Simulation summary

We ran r²SCAN+rVV10 on RbGeSbS4 in P21/c and found that its avg. Bader charge (Rb) is 0.85 e, its avg. Bader charge (Ge) is 1.41 e, its avg. Bader charge (Sb) is 1.30 e and its avg. Bader charge (S) is -0.89 e.
We ran r²SCAN on Dy2Co2Al in Immm (remark: 4f moments left out) and found that its volume scaling exponent of the magnetic moment is 3.49 and its incompressibility K is 82.9 GPa.